## an extra Zn atom in amorphous W64B20N16, relaxed from the largest voids, mean over sites
PBEsol on r2SCAN geometries results
remark: the same calculation in r2SCAN missed its lab check; a learned potential made the glass; single hops understate the barrier to diffusion
barrier of the easiest single hop: 2.11 eV
solution energy at the easiest hop's saddle (against bulk Zn): 3.09 eV

## an extra B atom in amorphous Ti38B25N37, relaxed from the largest voids, mean over sites
r²SCAN results
remark: this method missed its lab check; a learned potential made the glass; single hops understate the barrier to diffusion
barrier of the easiest single hop: 1.09 eV
solution energy at the easiest hop's saddle (against bulk B): 1.46 eV

## an extra Li atom in amorphous TiSi, relaxed from the largest voids, mean over sites
PBEsol on r2SCAN geometries results
remark: the same calculation in r2SCAN missed its lab check; a learned potential made the glass; single hops understate the barrier to diffusion
barrier of the easiest single hop: 1.21 eV
solution energy at the easiest hop's saddle (against bulk Li): 1.72 eV

## Bi interstitial in a-Ru80P20, relaxed from the largest voids, site-averaged
PBEsol on r2SCAN geometries results
remark: the same calculation in r2SCAN missed its lab check; a learned potential made the glass; other atoms move most in some hops; single hops understate the barrier to diffusion
barrier of the easiest single hop: 2.27 eV

## Ga interstitial in a-TiSi, relaxed from the largest voids, site-averaged
PBEsol on r2SCAN geometries results
remark: the same calculation in r2SCAN missed its lab check; a learned potential made the glass; single hops understate the barrier to diffusion
barrier of the easiest single hop: 0.98 eV
solution energy at the easiest hop's saddle (against bulk Ga): 1.52 eV

## an extra Li atom in amorphous ZrB2, relaxed from the largest voids, mean over sites
PBEsol on r2SCAN geometries results
remark: the same calculation in r2SCAN missed its lab check; a learned potential made the glass; single hops understate the barrier to diffusion
barrier of the easiest single hop: 1.88 eV
solution energy at the easiest hop's saddle (against bulk Li): 2.07 eV

## Au interstitial in a-TiB2, relaxed from the largest voids, site-averaged
r²SCAN results
remark: this method missed its lab check; a learned potential made the glass; the glass settled further at some sites; some hops end in hardly any well; single hops understate the barrier to diffusion
barrier of the easiest single hop: 2.38 eV
solution energy at the easiest hop's saddle (against bulk Au): 3.37 eV

## an extra In atom in amorphous Ni60Nb40, relaxed from the largest voids, mean over sites
RPBE on r2SCAN geometries results
remark: the same calculation in r2SCAN missed its lab check; a learned potential made the glass; single hops understate the barrier to diffusion
barrier of the easiest single hop: 1.35 eV